First-principles data

Within r2SCAN, scandium tantalate (ScTaO$_{4}$) in Pnc2 is found to have a first moment of the normalized scandium partial phonon density of states of 276 cm^-1, a first moment of the normalized tantalum partial phonon density of states of 177 cm^-1 and a first moment of the normalized oxygen partial phonon density of states of 456 cm^-1. zirconium germanate (ZrGeO$_{4}$) in I4$_{1}$/a (evaluated at temperature T = 300 K) was studied in r2SCAN, where its third- to second-order force ratio F$_{3}$/F$_{2}$ in percent at classical thermal displacements equals 12, its four-phonon scattering as a percentage of all scattering of heat-carrying phonons equals 2 and its coherence contribution to lattice thermal conductivity in percent equals 3. Within r2SCAN, NaNiH$_{3}$ in Pm$\bar{3}$m is found to have a NN Ni–H separation of 1.70 Å and a NN Na–H separation of 2.40 Å. Within r2SCAN, CuSnF$_{6}$ in P$\bar{1}$ (evaluated at temperature T = 300 K) is found to have a lattice thermal conductivity (κ$_{l}$) along [100] of 4.0 W/m·K, a b-axis lattice thermal conductivity of 3.2 W/m·K and a LTC along the c-axis of 4.9 W/m·K.